DFT results

Crystal, Symmetry, Case, Method, Remark, Result, experiment
LiO3Ru, "R3c, #161", -, MACE-MPA-0 (machine-learned potential), -, volume 10.0 Å³/atom, -
AlCu3Pt2TaTi, "Pmm2, #25", -, r2SCAN, -, density of states within about 0.4 eV of the Fermi level 0.562 states/eV per atom, -
La2Ni3Pd4, "Fmmm, #69", -, WC, doubtful: it includes the strain energy of another functional's geometry, formation energy -0.49 eV/atom, -
La3LuO9Y2, "P3m1, #156", "neutral vacancy on the oxygen sublattice (V_O) (next to 6 La), vs. pure elements, 45 atoms/cell", HSE06, doubtful: it includes the strain energy of another functional's geometry, formation energy 6.42 eV, -
WNi2, Immm, "neutral Ni vacancy, 27-atom cell, Ni-rich", r2SCAN, -, formation energy 2.26 eV, -
CsH3Mg, "R-3m, #166", -, HSE06, -, calculated widest gap near the Fermi level 3.723 eV; calculated gap between filled and empty levels 3.723 eV, -
MgPt8, I4/mmm, "Ni substituting for Pt (next to 1 Mg and 11 Pt), 1 in 24", r²SCAN+rVV10, -, density of states within about 0.4 eV of the Fermi level 0.984 states/eV per atom, -
gadolinium(III) fluoride (GdF3), "Pnma, #62", "(010) slab, 10.4 Å thick film", HSEsol, -, electron affinity 1.55 eV, -
CsSnBi, P63mc, "(10-10) surface, 4.0 Å film", PBEsol, -, ionization energy 3.91 eV, -
F6NiPd, "R-3, #148", -, TASK, -, net magnetic moment 0.25 μB/atom, "saturation moment per atom 0.177 μB (LiSbF6 type, 4.2 K, magnetization vs 1/H)"
Au5Ta, "Amm2, #38", -, PBEsol, -, calculated band gap 0.00 eV, -
CoI3, C2/m, "sheet, 3 layers", rVV10, -, ionization energy 5.52 eV, -
F11Hf2NaV, "C2/m, #12", -, WC, -, largest spin moment on one atom 2.742 μB, -
BaCs2S4Sn2, "C2/m, #12", "neutral vacancy on the cesium sublattice (V_Cs), 27-atom simulation cell", HSE06, "doubtful: the k-mesh, or the interpolation on it, may be too coarse", calculated widest gap near the Fermi level 1.167 eV, -
Cu2NbSi4Zr, "P4mm, #99", -, r²SCAN+SOC, -, density of states within about 0.4 eV of the Fermi level 0.203 states/eV per atom, -
Mg2YAg, Imm2, -, PBEsol, -, elastic Debye temperature 284.2 K, -
AsCuPd6, "C2/m, #12", "gold-on-copper substitution (Au_Cu), 1 out of 4", r2SCAN, -, substitution energy 0.94 eV, -
cubic antiperovskite rubidium auride oxide, -, -, HSE12, -, calculated widest gap near the Fermi level 1.371 eV; calculated gap between filled and empty levels 1.371 eV, -
Al2AsGa2Sb3, "Cm, #8", "neutral antisite gallium on the antimony sublattice (Ga_Sb) (site 6 of 6), vs. pure elements, 48 atoms/cell", HSE06, doubtful: it includes the strain energy of another functional's geometry, formation energy 2.42 eV, -
CsMg2RbSb2, "P4mm, #99", "silver-on-magnesium substitution (Ag_Mg), 1 out of 16", PBEsol, -, calculated widest gap near the Fermi level 0.882 eV; calculated gap between filled and empty levels 0.000 eV, -
CoMnV6, "P4/mmm, #123", -, v2-sregTM, -, density of states within about 0.4 eV of the Fermi level 0.879 states/eV per atom, -
Ga7InSe5Te3, "P3m1, #156", "phosphorus-on-selenium substitution (P_Se) (site 3 of 5), 1 out of 15", LDA, -, calculated gap between filled and empty levels 0.000 eV, -
MoNb6Ta, "Cmcm, #63", -, r2SCAN, -, mean distance from Ta to its 8 nearest neighbours 2.855 Å, -
SrPb3Zr4Se12, Pm, -, SevenNet-l3i5 (machine-learned potential), -, formation energy -1.15 eV/atom, -